Computed values

When orthorhombic Cd$_3$HgSe$_4$ in Amm2, #38 is calculated with HSE12, the volume is 28.9 Å³/atom.
When monoclinic Ca$_2$AuGe$_2$ in C2/m, #12 is calculated with PET-MAD-S 1.6 (machine-learned potential), the formation energy is -0.75 eV/atom.
We ran RPA@r2SCAN on cubic V$_4$MnMo$_3$ in Im$\bar{3}$m, #229 and found that its formation energy is -0.11 eV/atom.
When cubic Y$_2$NiZn(1 1 0) in Fm$\bar{3}$m, #225 (7.3 Å film) is calculated with hybrid DFT (HSE06) (remark: doubtful: it includes the strain energy of another functional's geometry), the surface energy is 1.11 J/m2.
We ran HISS on the (0001) surface of Ni6Ga8Al in R-3 (9.7 Å film) (remark: doubtful) and found that its density of states within about 0.2 eV of the Fermi level is 0.273 states/eV per atom.
When monoclinic KHgS(0 0 1) in C2/m, #12 (14.2 Å film) is calculated with optB88-vdW, the ionization energy is 3.33 eV.
We ran PBEsol+SOC on a (110)-cut slab of GaN (about 8 Å thick, with In for the outermost Ga) and found that its density of states within about 0.2 eV of the Fermi level is 0.141 states/eV per atom.
When Heusler MgPd$_2$Sb is calculated with PET-MAD-S 1.6 (machine-learned potential), the formation energy is -0.60 eV/atom.
When tetragonal ScRuCoP$_2$ in I$\bar{4}$m2, #119 is calculated with DFT (PBEsol), the formation energy is -1.03 eV/atom.
We ran DFT (r2SCAN) on the $\mathrm{V_{Al}}^{0}$ defect in MnCrAlO$_4$ spinel in Imma, #74 (28-atom cell) and found that its net spin moment of the cell is 8.998 μB and its largest spin moment on one atom is 4.069 μB.
When orthorhombic FeRuAl$_6$ in Pmn2$_1$, #31 is calculated with r2SCAN-L, the onset of strong absorption (10 per μm) is 1.046 eV, the reflectance at 589 nm is 47.86 %, the refractive index at 589 nm is 4.773, the extinction coefficient at 589 nm is 1.813, the refractive index at 193 nm is 1.204 and the extinction coefficient at 193 nm is 2.662.
We ran sX-LDA on orthorhombic CdHgS$_2$(1 0 0) in Pna2$_1$, #33 (10.8 Å film) and found that its calculated smallest direct gap is 1.594 eV.
We ran hybrid DFT (HSE06) on the $\mathrm{Ti_{In}}^{0}$ defect in tetragonal Hf$_2$TiInC in P4/mmm, #123 (30-atom cell, from the pure elements) (remark: doubtful: it includes the strain energy of another functional's geometry) and found that its formation energy is 0.58 eV.
When tetragonal ZrTa$_2$WC$_4$ in I$\bar{4}$m2, #119 is calculated with DFT (r2SCAN), the formation energy is -0.58 eV/atom.
When a (0 0 1)-oriented surface of YAP (YAlO$_3$) (7.7 Å film) is calculated with HSE12, the ionization energy is 7.59 eV.
We ran DFT (r2SCAN) on the (11-20) surface of BaCo2F6 in P-31m (10.6 Å film) and found that its surface energy is 0.52 J/m2.
We ran hybrid DFT (HSE06) on monoclinic Fe$_2$Co$_5$Pd$_5$ in C2/m, #12 and found that its largest spin moment on one atom is 3.531 μB.
We ran DFT (PBEsol) on the $\mathrm{Zr_{Nb}}$ defect in orthorhombic perovskite KNbO$_3$ (1 in 8) (remark: doubtful) and found that its net spin moment of the cell is 0.388 μB and its largest spin moment on one atom is 0.028 μB.
We ran hybrid DFT (HSE06) on monoclinic Ba$_4$TeI$_4$ in C2/m, #12 (remark: doubtful: it includes the strain energy of another functional's geometry) and found that its formation energy is -1.83 eV/atom.
We ran DFT-LDA on a neutral N interstitial in WRh3 in C2/m (32-atom cell) and found that its density of states within about 0.4 eV of the Fermi level is 0.779 states/eV per atom.
We ran DFT (r2SCAN) on the $\mathrm{As_{O}}$ defect (site 1 of 4) in monoclinic Ba$_2$ZnO$_3$ in C2/c, #15 (1 in 12) (remark: doubtful) and found that its net spin moment of the cell is 0.500 μB and its largest spin moment on one atom is 0.185 μB.
We ran HSEsol on tetragonal BaPt$_2$As$_2$(1 0 0) in I4/mmm, #139 (4.5 Å film) and found that its work function is 3.70 eV.
When As substituting for Te in HfTaSe3Te in P3m1 (1 in 4) is calculated with MACE-MPA-0 (machine-learned potential) (remark: doubtful: it includes the strain energy of another functional's geometry), the substitution energy is 0.36 eV.
We ran rVV10 on the $\mathrm{V_{S}}^{0}$ defect (next to 2 Hf and 1 Ti) in monoclinic HfTiS$_4$ in P2$_1$/m, #11 (36-atom cell, from the pure elements) and found that its formation energy is 2.66 eV.
We ran DFT (r2SCAN) on rhombohedral CoPdNi$_5$(11$\bar{2}$0) in R3m, #160 (6.3 Å film) and found that its density of states within about 0.2 eV of the Fermi level is 0.914 states/eV per atom, its spin polarisation near the Fermi level is -67.30 % and its largest spin moment on one atom is 2.110 μB.
When the $\mathrm{Te_{i}}^{0}$ defect in triclinic Cd$_6$ZnSe$_3$Te$_4$ in P1, #1 (28-atom cell, from the pure elements) is calculated with DFT (r2SCAN), the formation energy is 1.89 eV.
We ran hybrid DFT (HSE06) on tetragonal VPd$_5$Au$_2$(1 0 0) in I4/mmm, #139 (7.9 Å film) (remark: doubtful: it includes the strain energy of another functional's geometry) and found that its surface energy is 1.07 J/m2.
When Pt4Ni in C2/m is calculated with DFT (PBEsol), the spin polarisation near the Fermi level is -18.72 % and the largest spin moment on one atom is 0.764 μB.
We ran DFT (r2SCAN) on hexagonal Nb$_4$AlC$_3$ in P6$_3$/mmc, #194 and found that its lattice constant a is 3.142 Å and its lattice constant c is 24.26 Å. Experiment gives it a = 3.123, c = 24.109 Å (413 MAX phase).
When Ti2NiAs in P21/m is calculated with MACE-MPA-0 (machine-learned potential), the formation energy is -0.69 eV/atom.
When the $\mathrm{Hf_{Zr}}$ defect in orthorhombic ZrMoSi$_4$C$_6$ in Pmm2, #25 (1 in 4) is calculated with hybrid DFT (HSE06) (remark: doubtful: the cell isn't fully relaxed), the substitution energy is -0.09 eV.
We ran r2SCAN+D3(BJ) on a neutral O interstitial in Pt5S5Se4Te in P3m1 (45-atom cell, from the pure elements) and found that its formation energy is -1.00 eV.